Relaxed structures from a DFT study of the reaction SiH2Cl2* → SiHCl2* + H* on Si-terminated NbSi2(10-12) precovered with 7.8 CH3 per nm²

They can include metastable forms and reference structures, such as a clean host or a free molecule. Learned potentials proposed many of the starting structures, and made any amorphous part.

A slab (C12H36Nb27Si60), relaxed in rev-vdW-DF2 with the first 45 atoms held:
135
Lattice="14.3393 0 0 -4.658 10.7008 0 0 0 25" pbc="T T F"
Si 10.837 1.617 6
Si 6.56 2.243 6.037
Si -0.275 5.184 6
Si 9.787 5.81 6.037
Si 2.952 8.751 6
Si -1.325 9.377 6.037
Si 13.782 0.504 6.487
Si 2.67 4.071 6.487
Si 5.897 7.638 6.487
Nb 8.364 0.541 6.881
Si 4.105 1.081 6.863
Nb 11.592 4.108 6.881
Si 7.332 4.648 6.863
Nb 0.479 7.674 6.881
Si 10.559 8.215 6.863
Nb 0.284 2.986 7.313
Nb 3.511 6.553 7.313
Nb 6.738 10.12 7.313
Nb 1.702 0.082 7.744
Nb 4.929 3.648 7.744
Nb 8.156 7.215 7.744
Si 9.119 3.031 7.763
Si -1.993 6.598 7.763
Si 1.234 10.165 7.763
Si 12.238 1.901 8.138
Si 1.126 5.468 8.138
Si 4.353 9.035 8.138
Si 6.803 2.023 8.588
Si 2.526 2.649 8.626
Si 10.03 5.59 8.588
Si 5.753 6.216 8.626
Si -1.082 9.157 8.588
Si 8.981 9.783 8.626
Si 9.748 0.911 9.076
Si -1.364 4.478 9.076
Si 1.863 8.045 9.076
Nb 4.331 0.947 9.47
Si 0.071 1.487 9.451
Nb 7.558 4.514 9.47
Si 3.298 5.054 9.451
Nb 10.785 8.081 9.47
Si 6.525 8.621 9.451
Nb 10.589 3.393 9.901
Nb -0.523 6.96 9.901
Nb 2.704 10.526 9.901
Nb 12.017 0.486 10.307
Si 5.063 3.443 10.323
Si 8.312 7.002 10.341
Nb 4.138 7.636 10.285
Si -2.796 10.575 10.327
Nb 0.899 4.069 10.384
Si 8.208 2.304 10.667
Si 11.427 5.865 10.674
Si 0.328 9.416 10.704
Si 1.749 6.66 11.101
Si 4.973 10.187 11.117
Si 2.684 2.452 11.281
Si 12.843 3.054 11.284
Si 5.978 6.01 11.287
Si 9.188 9.562 11.283
Si 5.665 1.359 11.739
Si -2.139 8.468 11.746
Si 8.926 4.875 11.769
Nb 0.27 1.317 11.979
Nb 3.551 5.002 11.982
Si -0.761 5.443 12.049
Si 10.391 1.888 12.133
Nb 6.736 8.52 12.113
Si 2.537 9.004 12.108
Nb 3.354 0.201 12.413
Nb 6.575 3.739 12.394
Nb 9.84 7.311 12.406
Nb 7.938 0.817 12.733
Nb 11.172 4.448 12.805
Si 4.402 7.59 12.842
Nb 0.18 7.896 12.838
Si 12.081 0.355 12.934
Si 4.126 2.771 13.188
Si -3.621 9.859 13.182
Si 1.286 5.027 13.259
Si 7.428 6.215 13.32
Si -2.172 6.725 13.525
Si 1.033 10.276 13.52
Si 8.891 3.065 13.593
Si 5.214 10.133 13.75
Si 2.44 7.046 13.985
Si 13.595 1.663 14.331
H -1.456 4.067 14.285
H 11.452 2.896 14.432
H 7.278 8.697 14.379
H 3.14 0.661 14.535
H 9.758 7.777 14.529
H 6.377 3.872 14.587
C 7.119 7.631 14.644
C 3.409 1.761 14.67
C 6.591 4.97 14.655
C 10.026 8.872 14.673
H 7.631 0.858 14.835
C 12.469 3.163 14.783
H 5.631 5.434 14.922
H -0.177 7.898 14.926
C 6.629 0.337 15.013
H 2.465 2.219 14.987
H 0.784 3.297 15.017
C 1.007 4.372 15.049
C -1.202 7.402 15.046
H 9.111 9.355 15.031
H 6.157 7.531 15.156
H 7.933 7.417 15.355
H 6.03 1.095 15.533
H 4.111 1.748 15.517
C 9.224 3.388 15.471
H 7.289 5.053 15.499
H -3.592 8.835 15.501
H 1.951 4.498 15.597
H 0.204 4.879 15.601
H -1.778 8.169 15.577
H 9.62 4.389 15.709
H -0.997 6.566 15.731
C 5.416 10.052 15.668
H 2.228 10.231 15.716
H 9.946 2.643 15.834
H 12.393 3.405 15.854
C 2.782 7.036 15.869
H 8.288 3.243 16.031
H 6.448 9.881 16.005
H 0.512 0.348 16.142
H 9.735 0.322 16.065
C -0.378 0.986 16.092
H 3.598 6.347 16.139
H 4.781 9.27 16.114
H 3.077 8.05 16.181
H 1.883 6.756 16.438
H 13.109 0.443 16.532
H -0.193 1.865 16.73
